crystal	case	method	remark	average reaction energy per molecule [eV]	reaction energy of re-inserting the least stable molecule into the layer [eV]
a-Si₃N₄ with 4.3 NH₂/nm² and 4.3 NH/nm²	full inhibitor layer of benzenethiol (bound by PhSH + NH2* → C6H5S* + NH3), 1.16 nm² cell, 3.4 molecules per nm²	r²SCAN+rVV10	this method missed its lab check on layers' densities and losses; one patch of a glass that a learned potential made; the slab has a lower form; this layer may not form	-0.23	-0.01
Cu(111) (clean surface)	full inhibitor layer of pentanenitrile (bound by BuCN → C5H8N* + ½ H2), 1.48 nm² cell, 6.1 molecules per nm²	rev-vdW-DF2//r²SCAN+rVV10	r2SCAN+rVV10 missed its lab check on layers' densities and losses; the full layer is unfavourable at 200 °C and 100 Pa; this layer may not form	0.23	0.09